Calculated properties

HSE06 run on Ba3SrCu2O4Se2 in I4mm, tetragonal finished: electronic density of states near the Fermi level (within about 0.4 eV) = 0.238 states/eV per atom, enthalpy of mixing ΔH_mix from the P4/mmm end members Ba2CuO2Se and Sr2CuO2Se = 5.009 meV atom⁻¹
r2SCAN run on Mo2Si in I4/mcm finished: electronic density of states near the Fermi level (within about 0.4 eV) = 0.689 states/eV per atom, maximum zone-centre phonon frequency ω_max of the modelled cell = 474.5 1/cm
PBEsol run on RuAl5 intermetallic in I4/mcm, tetragonal finished: electronic density of states near the Fermi level (within about 0.4 eV) = 0.453 states/eV per atom
r2SCAN+rVV10 run on Ruddlesden-Popper Sr3Fe2O6 in I4/mmm, tetragonal (remark: not the ground state) finished: electronic density of states near the Fermi level (within about 0.4 eV) = 0.167 states/eV per atom, spin polarization ratio near the Fermi energy = -50.64 %, largest on-site spin moment = 3.718 μB
HSE06 run on ordered Ti2Mg0.75Cd0.25 in C2/m, monoclinic (remark: doubtful: the average over energy may be far from the value at the Fermi level itself, and can even change the other way) finished: electronic density of states near the Fermi level (within about 0.4 eV) = 0.441 states/eV per atom
vdW-DF-cx run on FeIr3 intermetallic in R-3m, rhombohedral finished: electronic density of states near the Fermi level (within about 0.4 eV) = 1.236 states/eV per atom, spin polarization ratio near the Fermi energy = 21.59 %, largest on-site spin moment = 2.743 μB
r2SCAN run on Zr4RuRh intermetallic in P4/mmm, tetragonal finished: electronic density of states near the Fermi level (within about 0.4 eV) = 0.800 states/eV per atom
r2SCAN run on iron gallium silicide (Fe3GaSi2) in P6/mmm, hexagonal finished: electronic density of states near the Fermi level (within about 0.4 eV) = 0.349 states/eV per atom, maximum zone-centre phonon frequency ω_max of the modelled cell = 455.3 1/cm, largest on-site spin moment = 2.018 μB
PBEsol run on Ir2In2B in C2/m finished: electronic density of states near the Fermi level (within about 0.4 eV) = 0.328 states/eV per atom
PBEsol run on magnesium tin lead arsenide (Mg2Sn3PbAs4) in Pm, monoclinic finished: electronic density of states near the Fermi level (within about 0.4 eV) = 0.279 states/eV per atom, maximum zone-centre phonon frequency ω_max of the modelled cell = 202.8 1/cm, enthalpy of mixing ΔH_mix from the R-3m end members MgSn2As2 and MgPb2As2 = 4.128 meV atom⁻¹
r2SCAN run on Gd5YAg4Al2 intermetallic in I4/mmm, tetragonal finished: electronic density of states near the Fermi level (within about 0.4 eV) = 0.706 states/eV per atom, spin polarization ratio near the Fermi energy = 23.08 %, maximum zone-centre phonon frequency ω_max of the modelled cell = 241.8 1/cm, largest on-site spin moment = 7.298 μB, enthalpy of mixing ΔH_mix from the P4/mmm end members Y3Ag2Al and Gd3Ag2Al = 0.418 meV atom⁻¹
LDA run on W2Al intermetallic in I4/mcm, tetragonal finished: electronic density of states near the Fermi level (within about 0.4 eV) = 0.690 states/eV per atom